Simulation summary

formula  symmetry  case  theory  phononic part of the thermal conductivity [W/(m·K)]  isotopically pure lattice thermal conductivity [W/(m·K)]  lattice thermal conductivity of a polycrystal with 100 nm grains [W/(m·K)]  lattice component of thermal diffusivity [mm²/s]  ρc_v [MJ/(m³ K)]  mode-heat-capacity-weighted average anharmonic linewidth as a percentage of frequency
LaHfSbO6  P-31c  at 300 K  r2SCAN  5.7  5.7  3.9  2.6  2.22  1.4